Simulation summary

rev-vdW-DF2 run on an adlayer of atomic Cl on Co/Si-terminated CoSi(100), 1.17 nm² cell (remark: the surface itself rearranges; at best metastable in rev-vdW-DF2; lies above a mixture of thinner and denser layers in rev-vdW-DF2; may be far too high, as forms that rebuild the surface were set aside) finished: φ (coverage 11.9 nm⁻²) = 5.72 eV, mean atoms-in-molecules (Bader) net charge per adsorbate at 11.9 per square nanometre = -0.60 e
RPBE on rescaled PBEsol geometries run on AlCo [Pm-3m, no. 221], unsupported 1.4-nm-thick nanosheet with (110) faces, made, 7 monolayers (remark: this method missed its lab check on elements' work functions) finished: Φ = 4.73 eV
PBEsol on rescaled r2SCAN geometries run on AlRu [Pm-3m, no. 221], unsupported 1.9-nm-thick nanosheet with (110) faces, made, 9 atomic planes, ordered array of 7.9 F adatoms per nm² on the upper surface (remark: this method missed its lab check on elements' work functions) finished: mean work function φ (upper and lower surfaces) = 4.95 eV
RPBE on rescaled r2SCAN geometries run on Nb [Im-3m, no. 229], freestanding [100]-oriented nanowire, 0.65 nm in diameter,, 6 atoms/cell (remark: this method missed its lab check on elements' work functions) finished: Φ = 3.38 eV